First-principles data

1. F4HgLiRb (space group P2_1/m, no. 11): r2SCAN conduction-band effective mass 0.69 m₀